Calculated properties

compound	space group	case	theory	remark	result
trigonal Cu2KNaTe2	No. 164	-	PBEsol+D3(BJ)	-	directional harmonic mean hole mass ⟨1/mh*⟩⁻¹ 0.159 m₀
tetragonal BaBiHMg	No. 129	-	PBEsol	-	directional harmonic mean hole mass ⟨1/mh*⟩⁻¹ 0.222 m₀; shear modulus (VRH average) 23.66 GPa; Hill-averaged Young's modulus 57.39 GPa; elastic stiffness c11 80.17 GPa; elastic stiffness c12 15.30 GPa
trigonal Cl6CsInV	No. 149	-	LDA	not the ground state; doubtful	directional harmonic mean hole mass ⟨1/mh*⟩⁻¹ 7.722 m₀
monoclinic H2LiN	No. 15	free-standing 2D crystal, 1 layer	optB88-vdW	-	directional harmonic mean hole mass ⟨1/mh*⟩⁻¹ 1.226 m₀
tetragonal Al2AuCuSe4	No. 82	-	WC	-	directional harmonic mean hole mass ⟨1/mh*⟩⁻¹ 0.270 m₀; largest normal-mode wavenumber at the simulation cell's Brillouin-zone center 368.9 cm-1
SrCaMgAsSb	Cmc21	-	r2SCAN	-	directional harmonic mean hole mass ⟨1/mh*⟩⁻¹ 0.725 m₀
orthorhombic KSTl	No. 62	-	PBEsol	-	directional harmonic mean hole mass ⟨1/mh*⟩⁻¹ 2.085 m₀; median optical transition energy E_med 4.104 eV
triclinic As2F12Zn	No. 2	free-standing 2D crystal, 1 layer	r2SCAN+D3(BJ)	doubtful	directional harmonic mean hole mass ⟨1/mh*⟩⁻¹ 6.202 m₀
orthorhombic Br3ClGeRb2	No. 71	-	optB88-vdW	-	directional harmonic mean hole mass ⟨1/mh*⟩⁻¹ 0.186 m₀; shear modulus (VRH average) 6.95 GPa; Hill-averaged Young's modulus 18.83 GPa; Poisson's ratio (Voigt–Reuss–Hill average) 0.355; longitudinal sound velocity vl (polycrystalline) 2.968 km s⁻¹; S-wave velocity of the polycrystalline material 1.409 km s⁻¹
monoclinic Al2AsGaInP3	No. 6	-	MS2	-	directional harmonic mean hole mass ⟨1/mh*⟩⁻¹ 0.331 m₀; excess enthalpy over a mechanical mixture of Pm InGa3P3As and Pm InAl3P3As -5.510 meV/atom
MgCdZnS3	Imm2	-	PBEsol	-	directional harmonic mean hole mass ⟨1/mh*⟩⁻¹ 0.463 m₀
triclinic AsN3O2Si4	No. 1	-	r2SCAN	-	directional harmonic mean hole mass ⟨1/mh*⟩⁻¹ 2.488 m₀; median optical transition energy E_med 8.339 eV
monoclinic As3In5P2	No. 5	-	HLE16	-	directional harmonic mean hole mass ⟨1/mh*⟩⁻¹ 0.104 m₀
Ge2SnSiO8	P-1	-	r2SCAN	-	directional harmonic mean hole mass ⟨1/mh*⟩⁻¹ 1.353 m₀; excess enthalpy over a mechanical mixture of P21/c GeSiO4 and P21/c GeSnO4 39.33 meV/atom
monoclinic Ba2P2Sn	No. 14	-	r2SCAN	-	directional harmonic mean hole mass ⟨1/mh*⟩⁻¹ 0.592 m₀
rhombohedral Bi2PoSe2	No. 160	free-standing 2D crystal, 1 layer	rVV10	-	directional harmonic mean hole mass ⟨1/mh*⟩⁻¹ 0.160 m₀
trigonal BaO6Ta2	No. 162	-	r2SCAN	-	directional harmonic mean hole mass ⟨1/mh*⟩⁻¹ 1.110 m₀; shear modulus (VRH average) 39.69 GPa; Hill-averaged Young's modulus 104.8 GPa; elastic stiffness c11 227.4 GPa; elastic stiffness c12 121.6 GPa; elastic stiffness c13 51.83 GPa
trigonal LiLuTe2	No. 164	-	TASK	-	directional harmonic mean hole mass ⟨1/mh*⟩⁻¹ 0.343 m₀
tetragonal Lu2MoO6	No. 121	-	PBEsol	doubtful	directional harmonic mean hole mass ⟨1/mh*⟩⁻¹ 2.079 m₀
triclinic Cu3Ga3O2S4	No. 2	-	r2SCAN	-	directional harmonic mean hole mass ⟨1/mh*⟩⁻¹ 1.316 m₀
orthorhombic Ag2KO4Rb	No. 38	-	optPBE-vdW	doubtful	directional harmonic mean hole mass ⟨1/mh*⟩⁻¹ 4.144 m₀
ScGeBiTe4	R3m	-	rev-vdW-DF2	-	directional harmonic mean hole mass ⟨1/mh*⟩⁻¹ 0.238 m₀
orthorhombic BrClO2Tl2	No. 25	free-standing 2D crystal, 1 layer	MS1	doubtful	directional harmonic mean hole mass ⟨1/mh*⟩⁻¹ 1.969 m₀
orthorhombic MoSeTe3W	No. 31	free-standing 2D crystal, 1 layer	rVV10	-	directional harmonic mean hole mass ⟨1/mh*⟩⁻¹ 0.593 m₀